Calculated properties

According to transition-state theory on r²SCAN+rVV10, the reaction O-H* + Mo(NMe2)4 → O-Mo(NMe2)3* + HNMe2 (Mo(NMe2)4 = tetrakis(dimethylamido)molybdenum) on amorphous TiO2 with 4.1 OH per nm² (1.46 nm² cell, gas at 10 Pa) (remark: this method missed its lab check on sticking probabilities; a lower path may exist; one patch of a glass that a learned potential made) has a log10 of the reverse rate constant in s⁻¹ (250 °C) of 5.6 and a log10 of the reaction probability per collision (250 °C) of 0.0.
At the HSE06 (relaxed in HSE06) level, F on O's site in amorphous InGaZnO4 of low density (5.53 g/cm³) (at an O site originally bonded to Zn at 1.82 Å, Ga at 1.90 Å, In at 2.21 Å, In at 2.49 Å) (remark: a learned potential made the glass; not checked against measurements; one site in one model; includes a lasting rearrangement of the glass) shows a transition level below conduction band (+1/-1) of -0.38 eV.
At the HSE06 ΔSCF on r²SCAN+rVV10 geometries level, a C atom (bonded to 2 O and C) of intact adsorbed acetic acid on Al2O3 (amorphous, 7.2 surface OH per nm²) (surface coverage 0.90 nm⁻²) (remark: not checked against measurements; one small patch, and a learned potential made the glass; the surface is metastable, as it has a lower form; less sure, as electrons probably drifted into a level that the hole pulls down) shows a core-level C 1s binding-energy shift (relative to C bonded to 2 O and C in gaseous AcOH) of -0.02 eV.
At the LC-ωPBE-D3(BJ)/SMD//B3LYP-D4 level, the wet-etch step in which aqueous H2O2 breaks the Si-O bond of the SiO2 cluster model Si(OH)2F-OSi(OH)3 while keeping its own O-O bond (extra explicit waters: 3, etchant: 1 M, mechanism: associative) (remark: this method missed its lab check; the change with temperature is unreliable) shows a log10 of the Eyring rate per bond in s⁻¹ (80 °C, 1 mol/L of etchant) of -1.1.
At the hybrid DFT (HSE06) level, an H-occupied O vacancy in amorphous In-Ga oxide with In:Ga = 3:1 (average over 5 sites with 4 In around the site) (remark: a learned potential made the glass; not checked against measurements; in r2SCAN it would probably ionise first at some sites) shows a lowest single-hop barrier (charge +1, from H on metal to a hydroxyl) of 1.26 eV.
According to LAK + Boltzmann transport with a constant relaxation time, LaNiGa2 intermetallic [No. 65] (at the r2SCAN equilibrium geometry, lattice constants ordered a < c < b) (remark: the same calculation in r2SCAN missed its lab check on Hall coefficients for a constant mean free path; so anisotropic that a polycrystal's value can lie far from the mean) has an ordinary weak-field Hall coefficient at 295 K (negative if electron-like) (field along a) of -0.428 ×10⁻¹⁰ m³/C, an ordinary weak-field Hall coefficient at 295 K (negative if electron-like) (field along b) of 0.833 ×10⁻¹⁰ m³/C, an ordinary weak-field Hall coefficient at 295 K (negative if electron-like) (field along c) of 5.40 ×10⁻¹⁰ m³/C and an ordinary weak-field Hall coefficient at 295 K (negative if electron-like) (averaged over directions) of 1.94 ×10⁻¹⁰ m³/C.
According to scalar-relativistic Hartree-Fock, an isolated Cl⁰–Hg⁰ atom pair (lowest state found, head-on (180° c.m. scattering), c.m. energies) (remark: not checked against measurements) has a distance of closest approach (at 1 eV) of 1.983 Å, a distance of closest approach (at 3 eV) of 1.850 Å, a distance of closest approach (at 10 eV) of 1.634 Å, a distance of closest approach (at 30 eV) of 1.389 Å, a distance of closest approach (at 100 eV) of 1.098 Å and a distance of closest approach (at 300 eV) of 0.854 Å.
According to RPBE + dilute-defect thermodynamics with r²SCAN vibrations, an aluminum-on-platinum antisite defect in PtAl intermetallic [No. 198] (remark: not checked against measurements) has a log10 of the equilibrium concentration per lattice site at 400 °C (stoichiometric crystal) of -14.1, a log10 of the equilibrium concentration per lattice site at 400 °C (0.2 at.% excess Al) of -2.7 and a log10 of the equilibrium concentration per lattice site at 400 °C (0.2 at.% excess Pt) of -21.6.
At the r²SCAN with semicore states level, an O atom (bonded to 2 In and 1 Zn at 1.99 to 2.04 Å) in a-In–Ga–Zn–O with cation ratio In:Ga:Zn = 4:2:3 (pristine, quenched model 2) (remark: such values missed their lab check; a learned potential made the glass) shows a quadrupole coupling C_Q of ¹⁷O of 5.96 MHz.
According to RPBE//r²SCAN+rVV10, the etch step (*O)3SiF + HF(g) + H2O(g) → (*O)2SiF2 + *OH + H2O(g) (HF breaking the Si-O back bond, with H2O as the proton's relay) on low-cristobalite SiO2(101) surface with 4.9 F per 100 Å² (1.63 nm² surface cell) (remark: not checked against measurements; a better way to the gas may need less) has a desorption energy of the gaseous product of 0.26 eV.
According to harmonic transition-state theory on RPBE//rev-vdW-DF2, the reaction SiCl2I* → SiClI* + Cl* on Si-terminated NiSi2(111) has a log10 of the forward rate constant in s⁻¹ (200 °C) of 2.1, a log10 of the forward rate constant in s⁻¹ (300 °C) of 3.9, a log10 of the forward rate constant in s⁻¹ (400 °C) of 5.2 and a log10 of the backward rate constant in s⁻¹ (300 °C, per site at unit coverages) of 2.8.
At the CCSD(T)//ωB97X-D3(BJ) level, the gas-phase dissociative electron attachment e⁻ + Se(OH)(OiPr) → Se(OiPr) + OH⁻ (remark: not checked against measurements) shows a thermochemical threshold energy at 0 K of 1.10 eV.
At the optB88-vdW on rev-vdW-DF2 geometries level, an ordered monolayer of the thiol C12H26S (R-SH → RS* + ½ H2, R = dodecyl) on clean silver (111) surface (surface density 5.56 molecules per nm², 2 in each cell) (remark: this kind of calculation missed its lab check; without the metal adatoms that real thiolates bind; such changes were mostly too negative; noisy by about 0.05 eV) shows a change in work function on coating of -0.90 eV.
At the PBEsol on HSE06 geometries level, a pair made of a zinc substitutional and a germanium substitutional in c-Si (charge +1, spin 3/2, about C3v symmetry, nucleus: Si with 4 Si at 2.36 Å, 6.01 Å from the atom with the most spin, mean of 3 alike) (remark: the ground state is unsure; probably depends on the cell's size; sensitive to the k-mesh; the isotropic part lacks core polarization) shows an isotropic ²⁹Si hyperfine coupling a of -2.68 MHz and an axial ²⁹Si hyperfine coupling b (A∥ = a + 2b) of -1.26 MHz.
According to one-shot HSE06 on r²SCAN+rVV10 orbitals and geometries, an m-ZrO2 (-111) slab in vacuum (P21/c, 8 cation layers) (4 H2O(ads) per side per cell, cell area 44 Å²) (remark: the same calculation in r2SCAN+rVV10 missed its lab check) has a surface energy (mean of both faces, relative to the crystal and free H2O at 0 K) of -0.3 J/m2 and an energy change from the bare film (per H2O taken up, negative if favorable) of -0.929 eV.
At the transition-state theory with Eckart tunneling on PBE0-D3(BJ)//ωB97X-D3(BJ) level, the gas-phase abstraction Si(CH3)3(N(CH3)2) + CH3 → Si(CH3)3(N(CH2)(CH3)) + CH4 shows a log10 of the rate constant in cm³ molecule⁻¹ s⁻¹ (100 °C, high-pressure limit) of -14.9, a log10 of the rate constant in cm³ molecule⁻¹ s⁻¹ (200 °C, high-pressure limit) of -14.5, a log10 of the rate constant in cm³ molecule⁻¹ s⁻¹ (300 °C, high-pressure limit) of -14.2 and a log10 of the rate constant in cm³ molecule⁻¹ s⁻¹ (400 °C, high-pressure limit) of -13.9.
According to harmonic transition-state theory on r²SCAN+rVV10//rev-vdW-DF2, the reaction SiH3F* → SiH2F* + H* on Ru(0001) (remark: the same calculation in rev-vdW-DF2 missed its lab check on barriers; it probably has a faster way to split; no saddle, as the path falls straight to the products; a reactant or product has no intact minimum; further bonds break past the saddle) has a log10 of the backward rate constant in s⁻¹ (300 °C, per site at unit coverages) of 12.9.
According to B2GP-PLYP-D3(BJ)//ωB97X-D3(BJ), gaseous Ru(OH)3⁺ (triplet, cation of: trihydroxoruthenium) (remark: the singlet is spin-contaminated, so the true gap is probably about twice this) has an electronic energy of the singlet relative to the triplet of 0.35 eV.
According to RPBE ΔSCF on r²SCAN+rVV10 geometries, a surface Si atom (bonded to H, Si and 4 Ti; level with the adsorbate-free surface's top heavy atom) beside reacted AsH3 (split into AsH2 (on Si and Ti) and H (on Si and Ti)) on pristine C54 TiSi2(001) (surface coverage 0.64 nm⁻²) (remark: its lab check passed, but had no case like this; the thin slab distorts; the surface is metastable, as it has a lower form; other products may be lower) has a core-level Si 2p3/2 binding energy (from the Fermi level, calibrated to one measured line) of 99.52 eV and a core-level Si 2p3/2 binding-energy shift (relative to the substrate's own line) of 0.44 eV.
At the DFT (r2SCAN) level, slip by 1/3[-12-10] on the (10-10) plane in zinc oxide ZnO [No. 186] (interplanar spacing 1.87 Å at the slip plane, free-electron concentration 10×10²⁰ cm⁻³) shows a slip vector length of 3.236 Å.
According to scalar-relativistic r²SCAN, an isolated Cr⁰–Zn⁰ atom pair (for the lowest state found, signed by the polarity of the zinc end) has a dipole moment (0.6 Å apart) of -2.56 D, a dipole moment (0.7 Å apart) of -3.35 D, a dipole moment (0.8 Å apart) of -3.97 D, a dipole moment (0.9 Å apart) of -4.40 D, a dipole moment (1 Å apart) of -4.34 D and a dipole moment (1.1 Å apart) of -4.49 D.
According to scalar-relativistic LDA, an isolated B⁰–Ni⁰ atom pair (lowest-energy state found, with respect to the isolated atoms) (remark: not checked against measurements) has an interaction energy (1.4 Å apart) of -4.167 eV.
According to CCSD(T)//PBE0-D3(BJ), the gas-phase reaction BMe2(SH) → BMe2 + SH (remark: not checked against measurements) has a bond dissociation enthalpy at 298 K of 454.7 kJ/mol.
According to transition-state theory on optB88-vdW//r²SCAN+rVV10, TaCl5 adsorbed on a full inhibitor layer of butanethiol (bound by BuSH → C4H9S* + ½ H2; 5.9 per nm²) on pristine Mo(110) (1.54 nm² supercell) (remark: not checked against measurements; with estimated vibrations) has a Arrhenius activation energy of molecular desorption (400 °C) of 0.68 eV, a log10 of the rate constant of molecular desorption in s⁻¹ (250 °C) of 10.1, a log10 of the rate constant of molecular desorption in s⁻¹ (400 °C) of 11.6 and a log10 of the rate constant of molecular desorption in s⁻¹ (550 °C) of 12.5.